Computed values

As3SeS2Cl3 (space group R3) was studied in rVV10, where its hole eff. mass (directional harmonic avg.) equals 0.904 m_0, its VRH shear modulus G equals 16.43 GPa, its E_Hill equals 42.20 GPa, its highest zone-center phonon frequency of the computed cell equals 309.2 1/cm, its E_mix (ref. AsSeCl and AsSCl, both P3m1) equals 0.521 meV atom⁻¹ and its Voigt-Reuss-Hill Poisson ratio ν_VRH equals 0.284.
Within r2SCAN, Cs2GeBr6 (space group Fm-3m) (remark: doubtful) is found to have a hole eff. mass (directional harmonic avg.) of 1.371 m_0.